DFT results

Calculations on the baddeleyite-structured HfO2(111)–CuZn(110) interface with r2SCAN+rVV10 yield an interfacial spacing d of 1.94 Å.

With r2SCAN+rVV10, we obtain for the KCl(001)–CuAu(101) interface an interfacial spacing d of 2.79 Å.